DFT results

rVV10 gives Pd2AgSb [Fm-3m] a calculated energy gap of 0.00 eV.
LDA gives CrV3Zr4Ge4 [C2/m, no. 12] a calculated energy gap of 0.00 eV.
optB86b-vdW predicts that CdZnO2 [P3m1] has a calculated energy gap of 0.00 eV.
HSE06 predicts that GeB [Iba2, no. 45] has a calculated energy gap of 0.00 eV.
evGW0@PBEsol predicts that K6OTe2 [Fm-3m, no. 225] has a calculated energy gap of 2.56 eV.
HSE12s predicts that ZnAg2GeSe4 [I-42m, no. 121] has a calculated energy gap of 0.98 eV.
r2SCAN+rVV10 gives orthorhombic silicon(IV) sulfide (shear strain of +3.6% between the [100] and [010] directions) a calculated energy gap of 3.10 eV.
HSE06 predicts that VNb3TaN5 [P3m1, no. 156] has a calculated energy gap of 0.00 eV.
HSE06 predicts that InIr2Mg [Fm-3m, no. 225] has a calculated energy gap of 0.00 eV.
HISS gives As2Se3 [C2/m] (+3% uniaxial strain along [100], other dimensions held) a calculated energy gap of 1.32 eV. Measurements on unstrained As2Se3 (amorphous) find an optical gap of 1.75 eV (approximate).
PBEsol predicts that PTeS [C2/m, no. 12] has a calculated energy gap of 0.00 eV.
LAK gives ilmenite LN (-1% biaxial strain parallel to (11-20)) a calculated energy gap of 4.57 eV. In the lab, unstrained LiNbO3 (R3c) shows a band gap of 4.0 eV (approximate).